Computed values

Crystal & Space group & Case & experiment & Theory & Remark & Result \\
\hline
okayamalite (Ca$_{2}$B$_{2}$SiO$_{7}$) & - & uniaxial [100] strain of -2% & - & GLLB-SC & - & electron effective mass m* 0.57 m₀ \\
n = 2 Ruddlesden–Popper Sr$_{3}$Ti$_{2}$O$_{7}$ & - & - & - & r²SCAN & - & electron effective mass m* 0.64 m₀ \\
ZrSnS4 & Imm2 & - & - & r²SCAN+rVV10 & - & formation energy from the elements -1.17 eV/atom \\
hexagonal CdTe & - & +1.6% biaxial strain in (10-10), no Poisson relaxation & unstrained CdTe (zincblende, F-43m): hole mass 0.75 m_e & r²SCAN & - & directionally averaged hole effective mass (harmonic mean) 0.244 m₀; strain energy per atom 4.322 meV/atom; average in-plane stress (tensile positive) 1.372 GPa \\
zirconium indium silicide (Zr$_{6}$InSi) & P-6m2 & - & - & PET-OMAD-S (machine-learned potential) & - & formation energy from the elements -0.33 eV/atom \\
ordered SnS$_{0.4}$Se$_{0.2}$Te$_{0.4}$ & R-3m & - & - & PET-MAD-S 1.6 (machine-learned potential) & without LO-TO splitting & top zone-centre optical mode 191 cm^-1 \\
Mg3WPd12 & P4/mmm & - & - & r²SCAN & - & lattice constant a 3.912 Å; cell length c 15.84 Å; mass density 10.51 g/cc; mean NN distance 2.742 Å; distance from tungsten to the closest atom in its first coordination shell 2.712 Å; d$_{max}$ from W to its first coordination shell 2.766 Å \\
YAl$_{3}$B$_{2}$N$_{6}$ & P3m1 & at a pressure of 10 GPa & - & GGA-PBEsol & - & directionally averaged hole effective mass (harmonic mean) 0.743 m₀ \\
SiSeS & P-4m2 & - & - & r²SCAN+D3(BJ) & - & C33 29.13 GPa; C44 11.35 GPa; Poisson's ratio (Voigt–Reuss–Hill average) 0.258 \\
Rb$_{2}$TiBr$_{4}$I$_{2}$ & C2/m & - & - & PET-OMat-S (machine-learned potential) & without LO-TO splitting & top zone-centre optical mode 249 cm^-1 \\
fcc Ru & - & - & Ru (P63/mmc): Young's modulus 411.88 GPa; Ru (hcp, P63/mmc): shear modulus 171 GPa (298 K, approximate) & AM05 & - & average DOS within approximately ±0.2 eV of the Fermi level 1.025 states/eV per atom; mean Fermi speed 7.026 10⁵ m/s; Voigt–Reuss–Hill shear modulus 212.8 GPa; Hill-averaged Young's modulus 530.1 GPa; C11 532.7 GPa; C12 254.8 GPa \\
calcium lead telluride (CaPbTe$_{2}$) & P4/mmm & - & - & GGA-PBEsol & without LO-TO splitting & top zone-centre optical mode 152 cm^-1 \\
calcium titanium oxide (Ca$_{4}$Ti$_{3}$O$_{10}$) & I4/mmm & at a pressure of 10 GPa & - & MACE-MPA-0 (machine-learned potential) & - & volume 11.5 Å³/atom \\
Ag$_{3}$PSe$_{4}$ & Pmn2$_{1}$ & - & - & GGA-PBEsol & - & Voigt–Reuss–Hill shear modulus 12.31 GPa; Hill-averaged Young's modulus 34.01 GPa; Poisson's ratio (Voigt–Reuss–Hill average) 0.382; longitudinal acoustic velocity (polycrystalline average) 3.283 km/s; shear sound speed (polycrystalline) 1.436 km/s \\
lithium cadmium aluminum telluride (LiCdAlTe$_{3}$) & Cm & - & - & r²SCAN50 & - & calculated smallest direct gap 4.507 eV \\
Mg$_{5}$Pd$_{4}$Ni intermetallic & P4/mmm & - & - & MACE-MPA-0 (machine-learned potential) & doubtful: it relaxed to a cell whose proportions differ from the given one's by over 8% & C44 57.44 GPa; Poisson's ratio (Voigt–Reuss–Hill average) 0.322; longitudinal acoustic velocity (polycrystalline average) 4.576 km/s; shear sound speed (polycrystalline) 2.346 km/s; elastic-constant Debye temperature T$_{D}$ 312.4 K \\